Calculations on Al3PtW2 (R-3m, #166) with hybrid DFT (HSE06) yield a calculated band gap of 0.00 eV. Calculations on Al4CoNi5Ta2 (I4/mmm, #139) with DFT (LDA) yield a mean density of states in a window of roughly ±0.4 eV centred on EF of 0.681 states/eV per atom. With DFT (LDA), we obtain for a (110) film of TiNb (about 10 Å thick) a mean density of states in a window of roughly ±0.2 eV centred on EF of 1.614 states/eV per atom. With hybrid DFT (HSE06), we obtain for the neutral V_S defect (site 4 of 4) in AgS2 (Cc, #9) (36-atom cell, S-rich growth conditions) (remark: doubtful: it includes the strain energy of another functional's geometry) a ΔEf of 0.34 eV.